* amorphous SiO$_2$ surface model (OH coverage = 4.1 nm⁻²), band of the antisymmetric Si-Cl stretch of Cl bonded to Si (one mode per cell) at the reacting site after the step O-H* + SiHCl3 → O-SiHCl2* + HCl, 1.5 nm² cell: rev-vdW-DF2 (remark: such values missed their lab check in r2SCAN+rVV10; one small patch, and a learned potential made the glass; the product may have lower forms) harmonic frequency ω 557 cm^-1
* (2×1) Si(001) with H termination everywhere else, band of the bend of SiH bonded to Cl and two Si (the higher in wavenumber of 2 such; one mode per cell) at the reacting site before the step Cl* + H* → HCl(g) (with one atom from each of two neighbouring top atoms that aren't dimerised (SiH-Cl and GeH-H); each site atom also has an outer H), 2.4 nm² cell: DFT-PBEsol harmonic frequency ω 714 cm^-1
* hydroxylated monoclinic HfO2(-111), with 2.3 terminal OH and 2.3 bridging OH per nm², band of the Hf-Cl stretch of Cl bonded to two Hf (one mode per cell) at the reacting site after the step O-H* + O-HfCl3* → (O)2HfCl2* + HCl (earlier: HfCl4 binds at O-H and loses Cl as HCl), 1.3 nm² cell: rev-vdW-DF2 (remark: such values missed their lab check in r2SCAN+rVV10; the product may have lower forms) harmonic frequency ω 343 cm^-1